Simulation summary

crystal  system  theory  remark  O 1s BE shift (initial state only) vs. mean O BE of the defect-free film [eV]  O 1s BE shift (initial state only, same atom, defective minus pristine) [eV]
low-density a-InGaZnO4 (ρ = 5.24 g/cm³)  O atom (bonded to 1 In and 2 Ga; 3.39 Å from the defect) at an O vacancy (charge +2; the missing O was bonded to 2 Ga and 1 Zn; nearest metals Zn at 2.3 Å, Ga at 2.5 Å, Ga at 2.7 Å, In at 3.3 Å and Ga at 3.8 Å)  DFT (r2SCAN)  not checked against measurements; a learned potential made the glass; includes a lasting rearrangement of the glass; without the cell's charged background, about 0.2 eV higher per unit of positive charge; with the core hole its sign may differ  -0.32  -0.52